Calculated properties

| Compound | Space group | Case | Method | Remark | Result |
|---|---|---|---|---|---|
| TiZn | P4/mmm | (101) surface, 4.5 Å film | DFT-r2SCAN | - | mean distance to the nearest neighbour 2.621 Å; distance between the film's outermost nuclei 3.072 Å; shortest distance between two atoms 2.621 Å |
| Rb2LiCrBr6 | P-3m1 | (10-10) surface, 12.6 Å film | DFT-HSE06 | - | mean distance to the nearest neighbour 2.730 Å; distance between the film's outermost nuclei 10.57 Å; shortest distance between two atoms 2.511 Å |
| Ba<sub>2</sub>CoN<sub>2</sub> | C2/m, monoclinic | (010) surface, 8.4 Å thick layer | DFT-PBEsol | - | mean distance to the nearest neighbour 2.111 Å; distance between the film's outermost nuclei 5.639 Å; shortest distance between two atoms 1.787 Å |
| TaCo | Cmcm, orthorhombic | (010) surface, 4.1 Å thick layer | DFT-r2SCAN | - | mean distance to the nearest neighbour 2.385 Å; distance between the film's outermost nuclei 2.909 Å; shortest distance between two atoms 2.327 Å |
| 2H-tantalum disulfide | - | freestanding sheet, 3 layers thick | r2SCAN+D3(BJ) | - | mean distance to the nearest neighbour 2.467 Å; height between the outermost atoms 15.42 Å; mean spacing of the layers 6.155 Å |
| Ca<sub>2</sub>Cu<sub>3</sub>Zn | P6<sub>3</sub>/mmc, hexagonal | (10-10) surface, 13.8 Å thick layer | DFT-r2SCAN | - | mean distance to the nearest neighbour 2.669 Å; distance between the film's outermost nuclei 12.71 Å; shortest distance between two atoms 2.437 Å |
| AuZnGe | F-43m, cubic | (110) surface, 10.7 Å thick layer | DFT-r2SCAN | - | mean distance to the nearest neighbour 2.581 Å; distance between the film's outermost nuclei 9.091 Å; shortest distance between two atoms 2.523 Å |
| SrIrGe<sub>3</sub> | I4mm, tetragonal | (100) surface, 13.3 Å thick layer | DFT-r2SCAN | - | mean distance to the nearest neighbour 2.600 Å; distance between the film's outermost nuclei 11.36 Å; shortest distance between two atoms 2.405 Å |
| Pd<sub>3</sub>Au<sub>4</sub>Cu | C2/m, monoclinic | (010) surface, 8.0 Å thick layer | DFT-r2SCAN | - | mean distance to the nearest neighbour 2.732 Å; distance between the film's outermost nuclei 6.114 Å; shortest distance between two atoms 2.660 Å |
| Sn<sub>2</sub>HgS<sub>3</sub> | I4/mmm, tetragonal | (001) surface, 17.7 Å thick layer | DFT-r2SCAN | - | mean distance to the nearest neighbour 2.697 Å; distance between the film's outermost nuclei 14.02 Å; shortest distance between two atoms 2.600 Å |
| AlCu | - | thin film exposing the (010) face, slab thickness of about 8 Å, indexed in the ordered cell, Al atoms nearest the surface replaced with Ti | DFT-PBEsol | - | mean distance to the nearest neighbour 2.516 Å; height between the outermost atoms 6.193 Å; distance from a replaced site to the nearest atom of the rest of the film 2.566 Å |
| Co2PtNi2 | - | (001) film, about 8 Å thick ({110} on the underlying tetragonal axes), with Fe for the outermost Co | DFT-PBEsol | - | mean distance to the nearest neighbour 2.416 Å; height between the outermost atoms 7.017 Å; distance from a replaced site to the nearest atom of the rest of the film 2.368 Å |
| Fe<sub>4</sub>Ni | R-3m, rhombohedral | (10-11) surface, 4.2 Å thick layer | DFT-r2SCAN | - | mean distance to the nearest neighbour 2.416 Å; distance between the film's outermost nuclei 3.716 Å; shortest distance between two atoms 2.389 Å |
| Cs<sub>2</sub>PbBrI<sub>3</sub> | Immm, orthorhombic | (001) surface, 9.5 Å thick layer | DFT-HSE06 | - | mean distance to the nearest neighbour 3.360 Å; distance between the film's outermost nuclei 6.433 Å; shortest distance between two atoms 2.979 Å |
| MgCuAs | P3m1, trigonal | (11-20) surface, 4.1 Å thick layer | DFT-r2SCAN | - | mean distance to the nearest neighbour 2.452 Å; distance between the film's outermost nuclei 2.367 Å; shortest distance between two atoms 2.309 Å |
| Sc<sub>5</sub>Cu<sub>4</sub>Al | - | thin film exposing the (101) face, film thickness ~13 Å, {510}-oriented with respect to the parent cubic axes, Au in place of the outermost Cu | DFT-PBEsol | - | mean distance to the nearest neighbour 2.726 Å; height between the outermost atoms 11.83 Å; distance from a replaced site to the nearest atom of the rest of the film 2.711 Å |
| Li<sub>2</sub>UN<sub>2</sub> | P-3m1, trigonal | (11-20) surface, 6.9 Å thick layer | DFT-PBEsol | - | mean distance to the nearest neighbour 2.044 Å; distance between the film's outermost nuclei 5.293 Å; shortest distance between two atoms 1.966 Å |
| ZnSe (zinc selenide) | R3m, rhombohedral | (11-20) surface, 4.0 Å thick layer | DFT-HSE06 | - | mean distance to the nearest neighbour 2.381 Å; distance between the film's outermost nuclei 2.391 Å; shortest distance between two atoms 2.378 Å |
| Ta2Ru3IrAl2 | P4mm | (110) surface, 10.8 Å film | DFT-r2SCAN | - | mean distance to the nearest neighbour 2.598 Å; distance between the film's outermost nuclei 9.004 Å; shortest distance between two atoms 2.474 Å |
| MgPb<sub>2</sub>SSe<sub>2</sub> | Imm2, orthorhombic | (100) surface, 10.2 Å thick layer | DFT-r2SCAN | - | mean distance to the nearest neighbour 2.733 Å; distance between the film's outermost nuclei 8.463 Å; shortest distance between two atoms 2.436 Å |
| MoIr<sub>8</sub> | I4/mmm, tetragonal | (100) surface, 16.3 Å thick layer | DFT-r2SCAN | - | mean distance to the nearest neighbour 2.645 Å; distance between the film's outermost nuclei 14.78 Å; shortest distance between two atoms 2.584 Å |
| SrMn<sub>2</sub>F<sub>6</sub> | P-31m, trigonal | (10-11) surface, 3.5 Å thick layer | DFT-HSE06 | - | mean distance to the nearest neighbour 2.063 Å; distance between the film's outermost nuclei 2.469 Å; shortest distance between two atoms 2.026 Å |
| Heusler TiPd<sub>2</sub>Sn | - | (110) surface, 9.0 Å thick layer | DFT-r2SCAN | - | mean distance to the nearest neighbour 2.689 Å; distance between the film's outermost nuclei 7.236 Å; shortest distance between two atoms 2.645 Å |
| Mg3S2Se | Immm | (100) surface, 3.7 Å film | DFT-HSE06 | - | mean distance to the nearest neighbour 2.386 Å; distance between the film's outermost nuclei 2.820 Å; shortest distance between two atoms 2.355 Å |
| NbNi2Sn | Fm-3m | (110) surface, 8.7 Å film | DFT-r2SCAN | - | mean distance to the nearest neighbour 2.536 Å; distance between the film's outermost nuclei 7.167 Å; shortest distance between two atoms 2.473 Å |
| Cs<sub>2</sub>Se (cesium selenide) | Fdd2, orthorhombic | (010) surface, 19.2 Å thick layer | DFT-PBEsol | - | mean distance to the nearest neighbour 3.470 Å; distance between the film's outermost nuclei 17.09 Å; shortest distance between two atoms 3.463 Å |
| TiNbMnRu | P4mm, tetragonal | (110) surface, 6.4 Å thick layer | DFT-r2SCAN | doubtful | mean distance to the nearest neighbour 2.609 Å; distance between the film's outermost nuclei 4.600 Å; shortest distance between two atoms 2.550 Å |
| Fe5Pt5Pd2 | - | (100) film, about 12 Å thick (on the ordered crystal's own axes), with Mn for the outermost Fe | DFT-PBEsol | - | mean distance to the nearest neighbour 2.594 Å; height between the outermost atoms 10.77 Å; distance from a replaced site to the nearest atom of the rest of the film 2.616 Å |
| BaAg<sub>2</sub>Bi<sub>2</sub> | P4/nmm, tetragonal | (100) surface, 9.9 Å thick layer | DFT-r2SCAN | - | mean distance to the nearest neighbour 3.005 Å; distance between the film's outermost nuclei 8.163 Å; shortest distance between two atoms 2.850 Å |
| BaMgAu<sub>2</sub>Al<sub>2</sub> | P-3m1, trigonal | (11-20) surface, 4.5 Å thick layer | DFT-r2SCAN | - | mean distance to the nearest neighbour 2.746 Å; distance between the film's outermost nuclei 2.571 Å; shortest distance between two atoms 2.544 Å |
| LaPdPb | P-62m | (10-10) surface, 6.7 Å film | DFT-r2SCAN | - | mean distance to the nearest neighbour 2.947 Å; distance between the film's outermost nuclei 5.196 Å; shortest distance between two atoms 2.851 Å |
| BaAsF | C2/m, monoclinic | (010) surface, 8.9 Å thick layer | DFT-r2SCAN | - | mean distance to the nearest neighbour 2.542 Å; distance between the film's outermost nuclei 6.434 Å; shortest distance between two atoms 2.477 Å |